First-principles data

- O16 P4 Sb1 V3 (Pm): r²SCAN+U first-neighbor distance r(P–O) 1.50 Å, first-neighbor distance r(V–O) 1.92 Å, first-neighbor distance r(Sb–O) 2.07 Å
- Ra2NF (R-3m): r²SCAN+rVV10 first-neighbor distance r(Ra–N) 2.84 Å, first-neighbor distance r(Ra–F) 3.00 Å
- Cl2 Cu1 I1 (P-1): r²SCAN+rVV10 first-neighbor distance r(Cu–Cl) 2.25 Å, NN I–I separation 2.85 Å
- In1 Ni3 (Pmmn): r2SCAN NN Ni–Ni separation 2.47 Å, first-neighbor distance r(Ni–In) 2.62 Å
- K1 Pd1 Pu2 Se4 (Cmcm): r²SCAN+rVV10 first-neighbor distance r(Pd–Se) 2.50 Å, first-neighbor distance r(Pu–Se) 2.86 Å, first-neighbor distance r(K–Se) 3.21 Å
- Na2Mn3Br8 (R-3m): r²SCAN+U+rVV10 first-neighbor distance r(Mn–Br) 2.69 Å, first-neighbor distance r(Na–Br) 2.95 Å
- YScC (P3m1): r²SCAN+rVV10 first-neighbor distance r(Sc–C) 2.31 Å, first-neighbor distance r(Y–C) 2.45 Å
- Ca5 Ge6 Pd6 (Im-3m): r2SCAN first-neighbor distance r(Pd–Ge) 2.57 Å, first-neighbor distance r(Ca–Ge) 3.06 Å, first-neighbor distance r(Ca–Pd) 3.10 Å
- Gd1 Ir2 La1 O2 P2 (P4mm): r2SCAN first-neighbor distance r(Gd–O) 2.28 Å, first-neighbor distance r(Ir–P) 2.36 Å, first-neighbor distance r(La–O) 2.36 Å
- La2Zn15Ga2 (R-3m): r2SCAN NN Ga–Ga separation 2.56 Å, NN Zn–Zn separation 2.57 Å, first-neighbor distance r(La–Ga) 3.10 Å
- C1 La2 Ru1 Zn1 (P4/mmm): r2SCAN first-neighbor distance r(Ru–C) 1.95 Å, first-neighbor distance r(La–C) 2.67 Å, first-neighbor distance r(La–Zn) 3.30 Å
- Al1 Sb1 V6 (Pm-3): r2SCAN NN V–V separation 2.29 Å, first-neighbor distance r(V–Al) 2.68 Å, first-neighbor distance r(V–Sb) 2.74 Å